Simulation summary

| Crystal | System | Theory | Remark | I_IR per cell (E ⊥ surface) [km/mol] |
|---|---|---|---|---|
| Q³ α-cristobalite SiO₂(101) surface (4.9 SiOH nm⁻²) | band of the O-H stretch of weakly hydrogen-bonded OH bonded to Si (one mode per cell) at the reacting site after the step O-Mo(NMe2)3* → O-MoH(NMe2)2* + MeN=CH2 (earlier: Mo(NMe2)4 binds at O-H and loses NMe2 as HNMe2), 1.6 nm² supercell | rev-vdW-DF2 | not checked against measurements; the product may have lower forms | 190 |